Computed values

According to rev-vdW-DF2 on r2SCAN+rVV10 geometries, the reaction Sr-O + NH3 → Sr-NH2 + H-O of one molecule with one Sr-O bond in amorphous SrTiO3 (at one 2.79 Å bond picked as typical, with the attacked Sr bonded to 8 O, and the leaving O to 3 Ti and 2 Sr at angles of 75°, 83°, 88° and 161° to the bond) (remark: barely checked against measurements; a learned potential made the glass; other bonds change too; probably about 0.2 eV too low, to judge by coupled cluster on molecules; the search is unsure in glasses with a metal; the attacked bond doesn't fully break) has a saddle-point energy (isolated molecule + pristine glass taken as zero) of 1.78 eV and a barrier to reaction from the molecule's energetically most favourable state beside the bond of 0.59 eV.
At the r2SCAN on r2SCAN+rVV10 geometries level, the reaction Si-Si + HBr → Si-Br + H-Si of one molecule with one Si-Si bond in a-SiOₓ (x = 1.75, Si40O70 model) (single site chosen for a low-energy TS: bond length 2.37 Å, Si under attack bound to 3 O and 1 Si, departing Si bound to 3 O and 1 Si with angles of 107°, 110° and 112° to that bond) (remark: barely checked against measurements; the glass is a bond-switching model; other bonds change too; probably about 0.2 eV too low, to judge by coupled cluster on molecules) shows a saddle-point energy (isolated molecule + pristine glass taken as zero) of 1.23 eV and a barrier to reaction from the molecule's energetically most favourable state beside the bond of 1.07 eV.